First-principles data

Crystal & Symmetry & System & Theory & Remark & Result & lab value \\
\hline
ordered Cd$_{0.2}$Zn$_{0.8}$Se$_{0.8}$Te$_{0.2}$ & Cm, monoclinic & - & r2SCANh+SOC & - & V/N 24.9 Å³/atom & - \\
Sr$_4$ZnAu & P4/mmm, tetragonal & - & DFT (PBEsol) & - & bulk modulus 23 GPa & - \\
ordered Hf$_{0.5}$Zr$_{0.5}$PtGa$_2$ & Amm2, orthorhombic & - & DFT (PBEsol) & - & bulk modulus 160 GPa & - \\
AgCuAl6 & Fm-3m & - & r2SCAN meta-GGA & without LO-TO splitting & highest phonon wavenumber at q = 0 (without LO–TO splitting) 363 cm⁻¹ & - \\
cubic CdF$_2$ & - & uniaxially strained by -2.25% along [111] & evGW@r2SCAN & - & theoretical bandgap energy 6.94 eV & unstrained CdF2 (Fm-3m): band gap 8.0 eV (approximate value) \\
Sr$_2$Fe$_2$OS$_2$H$_2$ & I4/mmm, tetragonal & - & PBEsol+SOC & - & net magnetic moment μ 0.86 μB per atom & - \\
SnTiSe$_2$Te$_2$ & P3m1, trigonal & - & DFT-LDA & - & formation enthalpy -0.52 eV atom⁻¹ & - \\
SnGe$_2$As$_3$ & Cm, monoclinic & - & rVV10 & - & V/N 26.2 Å³/atom & - \\
BaIn$_2$Ga$_2$ & I4/mmm, tetragonal & at a pressure of 6 GPa & r2SCAN meta-GGA & - & theoretical bandgap energy 0.00 eV & - \\
ZnGa$_4$As$_4$S & R3m, rhombohedral & - & GAM & - & theoretical min. direct gap 0.246 eV & - \\
TiIr$_5$P & P4/mmm, tetragonal & - & HSE06 hybrid DFT & - & theoretical bandgap energy 0.00 eV & - \\
Ni$_2$WCu & P4/mmm, tetragonal & - & PET-OMAD-S (machine-learned potential) & - & C$_{44}$ 133.8 GPa; Poisson's ratio (Voigt–Reuss–Hill average) 0.324; polycrystalline longitudinal sound velocity 5.060 km s⁻¹; transverse sound velocity v$_t$ of the polycrystalline aggregate 2.580 km s⁻¹; θ$_D$ from elastic constants 376.5 K & - \\